Relaxed structures from a DFT study of F on O's site next to K on Sn's site in SnO (P4/nmm)

They can include metastable forms, forms that only their symmetry keeps from distorting, and reference structures, such as a clean host or a free molecule. Many lattices were held, and may come from another functional. Learned potentials proposed many of the starting structures, and made any amorphous part.

A supercell with the defect (1 F, 1 K, 59 O and 59 Sn atoms), relaxed in r2SCAN:
120
Lattice="-3.8079 -7.6159 9.8774 7.6159 3.8079 9.8774 -7.6159 11.4238 0" pbc="T T T"
Sn -2.848 4.734 1.162
Sn -0.947 -0.948 3.79
Sn -4.744 2.853 3.779
Sn -0.931 2.869 3.795
Sn -4.764 6.634 3.797
Sn -0.953 6.663 3.786
Sn -4.795 10.44 3.772
O -2.836 -0.936 4.947
O -0.93 0.964 4.94
O -2.829 2.864 4.937
O -0.938 4.773 4.945
O -6.68 6.622 4.944
O -2.86 6.65 4.943
O -8.571 8.549 4.925
O -4.783 8.536 4.937
O -0.962 8.562 4.949
O -2.88 10.451 4.922
O -4.764 12.367 4.917
O 0.946 -0.965 4.961
O -4.747 0.969 4.96
O 0.972 2.875 4.964
O -4.76 4.742 4.966
Sn -2.875 12.349 6.022
Sn -2.854 -2.853 6.092
Sn -2.834 0.962 6.099
Sn 0.961 0.955 6.109
Sn -6.677 4.732 6.086
Sn -2.842 4.754 6.104
Sn 0.968 4.778 6.104
Sn -6.675 8.546 6.099
Sn -2.87 8.553 6.098
K -0.976 14.261 8.401
Sn -4.753 -0.95 8.733
Sn -0.917 -0.927 8.709
Sn -8.488 2.826 8.714
Sn -4.728 2.847 8.724
Sn -0.912 2.872 8.732
Sn -4.784 6.636 8.725
Sn -8.577 6.655 8.723
Sn -0.967 6.684 8.727
Sn 2.877 6.669 8.713
Sn -4.786 10.471 8.713
Sn 2.879 2.88 8.772
Sn -0.993 10.442 8.765
O -0.921 -2.824 9.841
O 2.828 0.926 9.846
O -6.658 2.84 9.848
O 4.769 6.69 9.843
O -2.772 -4.69 9.943
O -4.729 -2.835 9.911
O -6.668 -0.955 9.89
O 0.955 -0.951 9.902
O -2.828 -0.923 9.851
O -8.6 0.953 9.876
O -4.755 0.951 9.891
O -0.917 0.971 9.88
O -2.837 2.855 9.872
O 0.975 2.888 9.912
O -8.631 4.694 9.866
O -4.767 4.74 9.896
O -0.95 4.776 9.873
O 2.843 4.836 9.882
O -6.715 6.61 9.883
O -2.877 6.66 9.874
O 0.932 6.693 9.852
O -4.819 8.519 9.858
O 2.88 8.541 9.889
O -0.98 8.572 9.93
O -2.937 10.422 9.855
O 1.006 10.39 9.886
F -10.437 2.803 9.998
O 4.613 2.868 10.014
O 6.728 4.925 10.004
O -0.939 12.169 10.018
Sn 0.937 -2.86 11.026
Sn -2.812 -2.792 11.042
Sn -6.676 0.929 11.036
Sn -2.829 0.961 11.027
Sn 0.985 0.958 11.04
Sn 4.771 0.978 11.036
Sn -6.694 4.739 11.03
Sn 4.813 4.743 11.039
Sn -2.849 4.763 11.03
Sn 0.973 4.795 11.032
Sn 0.964 8.524 11.045
Sn -2.907 8.568 11.03
Sn -2.886 -6.524 11.102
Sn 0.903 12.193 11.087
Sn -0.966 -4.753 13.648
Sn -0.945 -0.927 13.649
Sn 2.856 -0.925 13.621
Sn -4.777 2.817 13.628
Sn -0.931 2.849 13.643
Sn -4.782 6.646 13.566
Sn -0.955 6.653 13.618
Sn 2.873 2.878 13.659
Sn -0.958 10.461 13.656
O -4.784 4.732 14.729
O -2.888 6.638 14.723
O -4.769 8.555 14.709
O -0.929 -2.842 14.807
O -2.842 -0.938 14.799
O 0.968 -0.942 14.814
O -0.933 0.966 14.811
O 2.869 0.97 14.809
O -2.861 2.851 14.783
O 0.961 2.88 14.815
O -0.966 4.759 14.802
O -6.668 6.654 14.753
O 0.94 6.657 14.789
O -0.984 8.543 14.804
O -2.868 10.459 14.812
Sn 0.961 -2.845 15.903
Sn -2.872 4.74 15.887
Sn -2.881 8.551 15.893
Sn -2.851 0.954 15.967
Sn 0.97 0.965 15.972
Sn 0.952 4.77 15.959
Sn 2.875 -0.942 18.645
Sn -0.942 2.829 18.605

A supercell with the defect (1 K, 60 O and 59 Sn atoms, charge -1), relaxed in r2SCAN:
120
Lattice="-3.8079 -7.6159 9.8774 7.6159 3.8079 9.8774 -7.6159 11.4238 0" pbc="T T T"
Sn -2.85 4.718 1.166
Sn -6.687 8.581 1.159
Sn -0.955 -0.947 3.778
Sn -4.759 2.86 3.782
Sn -0.947 2.851 3.778
Sn -4.751 6.655 3.782
Sn -0.952 6.654 3.786
Sn -4.766 10.456 3.763
O -0.955 -2.851 4.931
O -2.859 -0.945 4.936
O -0.95 0.947 4.943
O -4.762 0.958 4.941
O -2.853 2.854 4.937
O 0.959 2.852 4.949
O -0.948 4.753 4.942
O -6.663 6.662 4.929
O -4.75 8.562 4.934
O -0.953 8.571 4.93
O -6.659 10.469 4.926
O -2.85 10.478 4.935
O -4.753 12.372 4.925
O -4.754 4.758 4.954
O -2.843 6.656 4.951
Sn -2.862 12.372 6.03
Sn -2.859 -2.853 6.093
Sn 0.957 0.947 6.095
Sn -2.857 0.953 6.092
Sn -6.663 4.762 6.1
Sn -2.849 4.753 6.099
Sn 0.952 4.755 6.103
Sn -6.66 8.566 6.085
Sn -2.85 8.566 6.098
K -0.953 14.281 8.423
Sn -4.746 -0.996 8.74
Sn -0.95 -0.959 8.724
Sn -4.773 2.848 8.738
Sn -0.939 2.862 8.736
Sn -8.555 6.651 8.717
Sn -4.763 6.671 8.726
Sn -0.965 6.707 8.741
Sn 2.839 6.687 8.731
Sn -4.775 10.486 8.716
Sn -8.557 2.834 8.773
Sn 2.845 2.876 8.776
Sn -0.973 10.503 8.769
O 4.721 6.684 9.843
O 0.99 10.451 9.842
O -2.781 -4.754 9.874
O -4.726 -2.901 9.912
O -0.933 -2.851 9.868
O -6.619 -1.012 9.892
O -2.849 -0.967 9.891
O 0.937 -0.964 9.879
O -8.502 0.876 9.871
O -4.754 0.934 9.869
O -0.952 0.949 9.876
O 2.8 0.925 9.859
O -6.652 2.841 9.925
O -2.855 2.855 9.874
O 0.939 2.869 9.926
O -8.512 4.785 9.853
O -4.76 4.761 9.878
O -0.957 4.776 9.866
O 2.788 4.834 9.87
O -6.65 6.675 9.878
O -2.863 6.678 9.892
O 0.906 6.724 9.894
O -4.78 8.563 9.867
O -0.986 8.613 9.911
O 2.857 8.568 9.911
O -2.932 10.466 9.869
O -10.289 2.833 10.003
O 4.577 2.878 10.007
O 6.675 4.916 10.028
O -0.963 12.219 10.025
Sn -2.863 -6.708 11.042
Sn -2.824 -2.893 11.04
Sn 0.951 -2.856 11.027
Sn -6.658 0.91 11.039
Sn -2.854 0.942 11.026
Sn 0.959 0.942 11.037
Sn 4.769 0.995 11.042
Sn 4.783 4.748 11.04
Sn -6.672 4.768 11.034
Sn -2.856 4.767 11.024
Sn 0.946 4.8 11.039
Sn -2.89 8.607 11.036
Sn 0.945 8.611 11.042
Sn -0.97 -4.762 13.633
Sn 2.857 -0.932 13.631
Sn -4.764 2.842 13.633
Sn -4.762 6.667 13.582
Sn -0.935 6.671 13.637
Sn -0.944 10.486 13.643
Sn -0.968 -0.942 13.655
Sn -0.935 2.847 13.653
Sn 2.855 2.864 13.654
O -4.761 4.764 14.743
O -6.662 6.668 14.744
O -2.858 6.662 14.743
O -4.759 8.564 14.744
O -0.951 -2.853 14.811
O -2.858 -0.951 14.822
O 0.949 -0.958 14.805
O 4.756 -0.956 14.813
O -0.954 0.954 14.814
O 2.856 0.955 14.813
O -2.856 2.866 14.799
O 0.948 2.858 14.822
O -0.954 4.762 14.805
O 0.945 6.668 14.824
O -0.959 8.569 14.811
Sn 0.948 -2.85 15.907
Sn -2.851 4.757 15.904
Sn -2.851 8.573 15.91
Sn -2.861 0.956 15.974
Sn 0.958 0.951 15.976
Sn 0.954 4.764 15.979
Sn 2.877 -0.984 18.649
Sn -0.934 2.833 18.607
